[r2SCAN+rVV10] PtTe4 (space group No. 12): energy of formation = -0.16 eV per atom
[r2SCAN meta-GGA] Mn3Fe (space group No. 47), (110) facet: adsorption energy of whole NH3 in r2SCAN = -0.78 eV
[HSE06 hybrid DFT] WSi2N4 (space group No. 160): calculated band gap = 2.77 eV
[r2SCAN meta-GGA] Fe3Pd2Au (space group No. 12): shear modulus = 48 GPa, Young's modulus = 131 GPa